{"compound": "β-Ga2O3", "space_group": "C2/m", "system": "complex of lithium at the gallium position and lithium in an interstitial position, charge 0, spin 1/2, on the Ga site with 4 O at a mean 1.84 Å, about C1 symmetry, nucleus: Ga with 4 O at 1.82 to 1.86 Å, 3.31 Å from the atom with the most spin", "method": "DD-PBE0 on HSE06 geometries", "remark": "a lower, rearranged state exists; the isotropic part lacks core polarization", "isotropic ⁶⁹Ga hyperfine coupling a [MHz]": -15.9, "axial ⁶⁹Ga hyperfine coupling b (A∥ = a + 2b) [MHz]": 0.48}